Computed values

Formula; System; Method; Remark; Lowest harmonic frequency in the band [1/cm]; Maximum harmonic wavenumber among the band's modes [1/cm]
a-SiO2 with 4.1 surface OH sites per nm²; band of the antisymmetric C-H stretch of CH3 bonded to C (2 modes per cell) at the reacting site after the step (O)2Hf(NEtMe)2* + H2O → (O)2Hf(NEtMe)(OH)* + HNEtMe (earlier: Hf(NEtMe)4 binds at O-H and loses NEtMe as HNEtMe, then the grafted group loses NEtMe as HNEtMe to another O-H), lateral cell size 1.5 nm²; r²SCAN+rVV10; "such values missed their lab check in r2SCAN+rVV10; one small patch, and a learned potential made the glass; the product may have lower forms"; 3097; 3107